| Compound | System | Method | out-of-plane translational kinetic energy of the GaF group at time 9.01 fs [eV] | out-of-plane translational kinetic energy of the GaF group at time 19.04 fs [eV] | out-of-plane translational kinetic energy of the GaF group at time 29.08 fs [eV] | out-of-plane translational kinetic energy of the GaF group at time 41.99 fs [eV] | out-of-plane translational kinetic energy of the GaF group at time 55.82 fs [eV] | out-of-plane translational kinetic energy of the GaF group at time 71.67 fs [eV] |
|---|---|---|---|---|---|---|---|---|
| rearranged form of bare β-Ga2O3(010), then modified (O replaced by 2 F: 0.7 per nm²) | recoil ejection of GaF from the surface, one trajectory at a recoil energy of 16.23 eV, collective outward-normal kick to GaF including bridging ligands, 3 Ga-O and 1 F-Ga surface bonds, Ga 0.53 Å below the highest atom, 1.37 nm² cell, 0 K | r²SCAN molecular dynamics | 14.31 | 11.08 | 8.43 | 6.52 | 5.33 | 4.30 |